C4Hf5N (space group C2/m, no. 12)
functional: r2SCAN+D3(BJ)
remark: doubtful: it includes the strain energy of another functional's geometry
formation energy: -1.37 eV/atom

Cl2CoO8 (space group R-3, no. 148), nanosheet, 1 layer
functional: DFT-HSE06
remark: doubtful: it includes the strain energy of another functional's geometry
formation energy: -0.16 eV/atom

Co7Cu3 (space group P3m1, no. 156)
functional: PET-OMat-S (machine-learned potential)
formation energy: 0.05 eV/atom

Hf2Ru (space group P4/mmm)
functional: vdW-DF3-opt1
remark: doubtful: it includes the strain energy of another functional's geometry
formation energy: -0.51 eV/atom